- trigonal yttrium oxide fluoride, P$_{\mathrm{Y}}$ defect: HSE lowest stable charge -2 e
- boron nitride (#216), Au$_{\mathrm{B}}$ defect: r²SCAN with HSE06 band edges lowest stable charge -2 e
- ordered Hf$_{0.5}$Zr$_{0.5}$O$_{2}$ (#4), Rh$_{\mathrm{Zr}}$ defect, chemically ordered alloy: DD-RSH-CAM (remark: a further charge may be stable) lowest stable charge -5 e
- B-tantalum(V) oxide, Sn$_{\mathrm{Ta}}$ defect: HSE (remark: not checked against measurements) lowest stable charge -1 e
- rhombohedral lanthanum aluminum oxide (#167), Y$_{\mathrm{Al}}$ defect: DD-RSH-CAM (remark: a further charge may be stable) lowest stable charge 0.00 e
- ScAl7N8 (Cm), Au on Al's site, an ordered alloy, on the 2a site with 4 N neighbours at a mean 1.91 Å: HSE (remark: a further charge may be stable) lowest stable charge -2 e
- C-type scandium(III) oxide, Nb$_{\mathrm{Sc}}$ defect, at the 8a Wyckoff position with 6 O nearest neighbours, average distance 2.12 Å: HSE (remark: a charge may not be stable) lowest stable charge -2 e
- GaAl7N8 (Cm), Se on N's site, an ordered alloy, on the 4b site with 3 Al + 1 Ga neighbours at a mean 1.90 Å: HSE (remark: a lower state may be missing; a charge may not be stable; a further charge may be stable; this method missed its lab check) lowest stable charge -1 e
- ordered In$_{0.25}$Al$_{0.75}$As (#215), Si$_{\mathrm{i}}$ defect, chemically ordered alloy: DD-RSH-CAM (remark: a charge may not be stable; a lower state may be missing; a further charge may be stable; this method missed its lab check) lowest stable charge -2 e
- Al$_{7}$BN$_{8}$ (#8), Co$_{\mathrm{B}}$ defect, chemically ordered alloy: r²SCAN with HSE06 band edges (remark: the carriers may be the host's own; a charge may not be stable; this method missed its lab check) lowest stable charge -2 e
- ZnInGaO4 (R3m), interstitial Co: HSE (remark: a lower state may be missing; a further charge may be stable; this method missed its lab check) lowest stable charge 0.00 e
- rutile magnesium difluoride, Br$_{\mathrm{F}}$ defect: HSE lowest stable charge 0.00 e
- stibnite Sb2S3 (Pnma), Nb on Sb's site, on the 4c site with 5 S neighbours at a mean 2.70 Å: HSE (remark: a charge may not be stable; a further charge may be stable; the carriers may be the host's own) lowest stable charge -4 e
- Al2SbAs (P-4m2), Ti on Al's site, an ordered alloy: DD-RSH-CAM (remark: this method missed its lab check) lowest stable charge -1 e
- macedonite (lead titanium oxide), Au$_{\mathrm{Ti}}$ defect: DD-RSH-CAM lowest stable charge -3 e
- silicon carbodiimide nitride (#41), S$_{\mathrm{N}}$ defect, substitutional site 8b, coordination number 1 with C ligands, mean bond length at the site 1.21 Å: r²SCAN with HSE06 band edges (remark: the carriers may be the host's own; a charge may not be stable; this method missed its lab check) lowest stable charge -2 e
- ordered Mg$_{0.125}$Zn$_{0.875}$Se (#216), Pt$_{\mathrm{Zn}}$ defect, ordered compound, not a random alloy, Wyckoff site 4b, 4 × Se at d$_{avg}$ = 2.47 Å: DD-RSH-CAM (remark: a charge may not be stable) lowest stable charge -2 e
- Ta3N5 (Cmcm), interstitial Pt: r²SCAN with HSE06 band edges (remark: a lower state may be missing; a further charge may be stable) lowest stable charge 0.00 e
- magnesium aluminium oxide spinel, Hf$_{\mathrm{Mg}}$ defect: HSE (remark: a further charge may be stable) lowest stable charge -1 e
- ordered In$_{0.5}$Al$_{0.5}$P (#115), Ta$_{\mathrm{Al}}$ defect: HSE (remark: a charge may not be stable) lowest stable charge -1 e
- MgZnSe2 (P-4m2), Fe on Mg's site, an ordered alloy: r²SCAN+rVV10 with HSE06 band edges (remark: a charge may not be stable; this method missed its lab check) lowest stable charge -1 e
- inverse spinel dizinc stannate (#91), In$_{\mathrm{Sn}}$ defect: DD-RSH-CAM (remark: this method missed its lab check) lowest stable charge -1 e
- gallium monoarsenide, Sn$_{\mathrm{As}}$ defect: HSE (remark: not checked against measurements) lowest stable charge -1 e
- ordered Mg$_{0.25}$Zn$_{0.75}$Se (#215), Ta$_{\mathrm{i}}$ defect, chemically ordered alloy: r²SCAN with HSE06 band edges (remark: a lower state may be missing; a further charge may be stable) lowest stable charge -1 e